## half-Heusler lithium zinc phosphide
ωB97X results
computed band gap: 6.26 eV
lab value: band gap 2.04 eV (direct)

## Al$_4$As$_4$CdTe (R3m, no. 160), on the lattice of CdAl4P4Te
r2SCAN meta-GGA results
computed band gap: 0.79 eV